With harmonic transition-state theory on RPBE//rev-vdW-DF2, we obtain for the elementary step CHCHC* → CHC* + CH* on Ir(211) at an O precoverage of 5.5 nm⁻² (cell cross-section 1.09 nm^2) a 200 °C forward rate constant, log10(k/s⁻¹) of -2.4, a 300 °C forward rate constant, log10(k/s⁻¹) of 0.4, a 400 °C forward rate constant, log10(k/s⁻¹) of 2.3 and a log10 of the reverse rate coefficient in s⁻¹ per surface site at 300 °C, for unit coverages of the reacting species of -5.1.

Calculations on the reaction CHC(O)O* → CC(O)O* + H* on Rh(100) with harmonic transition-state theory on optB88-vdW//rev-vdW-DF2 (remark: the same calculation in rev-vdW-DF2 missed its lab check on barriers) yield a 200 °C forward rate constant, log10(k/s⁻¹) of 5.8, a 300 °C forward rate constant, log10(k/s⁻¹) of 7.2, a 400 °C forward rate constant, log10(k/s⁻¹) of 8.1 and a log10 of the reverse rate coefficient in s⁻¹ per surface site at 300 °C, for unit coverages of the reacting species of 6.8.

With harmonic transition-state theory on r²SCAN+rVV10//rev-vdW-DF2, we obtain for bond scission in RuCl2(CO)3* to give RuCl2(CO)2* and CO* on Ru(0001) with a pre-existing C2H5 adlayer of density 3.9 nm⁻² (cell cross-section 1.02 nm^2) (remark: the same calculation in rev-vdW-DF2 missed its lab check on clean surfaces' barriers; may be too fast, as any rise to the separated fragments isn't counted) a 200 °C forward rate constant, log10(k/s⁻¹) of 8.9, a 300 °C forward rate constant, log10(k/s⁻¹) of 9.5, a 400 °C forward rate constant, log10(k/s⁻¹) of 10.0 and a decadic logarithm of the reactive sticking coefficient at 300 °C in the absence of blocking by the layer of 0.0.

With harmonic transition-state theory on optB88-vdW//rev-vdW-DF2, we obtain for the reaction HCOOH* → CHOH* + O* on Mo(110) precovered with 1.8 CH2CHCHCH2 per nm² (1.12 nm² cell) (remark: the same calculation in rev-vdW-DF2 missed its lab check on clean surfaces' barriers; the layer has a lower arrangement that the search missed; the barrier may be too high, as the path starts above the reactants' lowest state) a 200 °C forward rate constant, log10(k/s⁻¹) of 9.1, a 300 °C forward rate constant, log10(k/s⁻¹) of 9.9, a 400 °C forward rate constant, log10(k/s⁻¹) of 10.4 and a log10 of the reverse rate coefficient in s⁻¹ per surface site at 300 °C, for unit coverages of the reacting species of -1.5.

With harmonic transition-state theory on optB88-vdW//rev-vdW-DF2, we obtain for the reaction Al(acac)(CH3)* → Al(acac)* + CH3* on Al/Ru-terminated RuAl(110) (acac: acetylacetonate) (remark: the same calculation in rev-vdW-DF2 missed its lab check on barriers) a 200 °C forward rate constant, log10(k/s⁻¹) of 9.5, a 300 °C forward rate constant, log10(k/s⁻¹) of 10.5, a 400 °C forward rate constant, log10(k/s⁻¹) of 11.2 and a log10 of the reverse rate coefficient in s⁻¹ per surface site at 300 °C, for unit coverages of the reacting species of 12.6.